According to r²SCAN+rVV10, Pb on Se's site in free-standing monolayer 2H-MoSe2 (remark: such values missed their lab check) has a (−/2−) CTL above the VBM of 2.05 eV, a (−/2−) CTL below the CBM of -0.48 eV and a vacuum-aligned ε(-1/-2) of -3.53 eV.

According to HSE06 on r²SCAN geometries, an O atom (bonded to 2 In, 1 Ga and 1 Zn; 2.74 Å from the defect) at an O vacancy holding one H (charge -1; as H on metal; the missing O was bonded to 1 In, 1 Ga and 1 Zn; nearest metals Ga at 1.6 Å, In at 1.9 Å, Zn at 1.9 Å, Ga at 3.2 Å and In at 3.5 Å) in InGaZnO4 quenched into the amorphous state at 3 K ps⁻¹ (remark: such values missed their lab check; a learned potential made the glass; metals trap two of the electrons, and in HSE06 such forms are almost never as stable as charge +1; includes a lasting rearrangement of the glass) has a ¹⁷O QCC (C_Q) of 2.48 MHz.

According to r²SCAN molecular dynamics, the recoil ejection of OH from the surface of rearranged form of amorphous HfO2 with F, then modified (added HF: 3.3 per nm²) (single trajectory, recoil energy 8.114 eV, whole OH group kicked along the outward surface normal, 3 O–Hf bonds to the surface, group's O atom 3.07 Å below the topmost atom, 1.19 nm² cell, 0 K) (remark: a learned potential made the glass) has an OH kinetic energy perpendicular to the surface at 5.74 fs of 7.02 eV, an OH kinetic energy perpendicular to the surface at 12.19 fs of 4.86 eV, an OH kinetic energy perpendicular to the surface at 18.68 fs of 3.18 eV, an OH kinetic energy perpendicular to the surface at 29.12 fs of 1.67 eV, an OH kinetic energy perpendicular to the surface at 42.58 fs of 0.97 eV and an OH kinetic energy perpendicular to the surface at 58.92 fs of 0.72 eV.

At the DFT (r2SCAN) level, a Zn atom occupying a B lattice site in TiB$_2$ (P6/mmm) (remark: not checked against measurements; may not be converged with the cell's size) shows a defect formation energy of dissolved Zn, chemical potentials fixed by bulk Zn and bulk B of 4.06 eV.